Simulation summary

- monoclinic PCl4 in No. 8: r2SCAN+D4 E_form -0.79 eV atom⁻¹
- orthorhombic Hg3Au2S4 in No. 23, treated as non-magnetic: r2SCAN+rVV10 calculated smallest direct band-gap energy Eg,dir 1.70 eV
- trigonal KYMgCl6 in No. 149: r2SCANh magnetic moment per atom 0.00 μB per atom
- CsF3 in P4/mmm: r2SCAN+rVV10 density ρ 3.29 g/cm^3, cohesive energy 2.40 eV atom⁻¹